First-principles data

At the r²SCAN level, Mn₄Si₃ (R-3) shows a volume per atom of 12.5 Å³/atom.
According to r²SCAN, MgBeZrSiN₄ (Pc) has a bulk modulus K of 160 GPa.
According to r²SCAN+rVV10, CrTeI (P3m1) has a G of 15 GPa and a Young's modulus of elasticity of 39 GPa.
At the r²SCAN+rVV10 level, VBSeS₃ (P-1) shows a magnetic moment per atom of 0.00 μB/atom.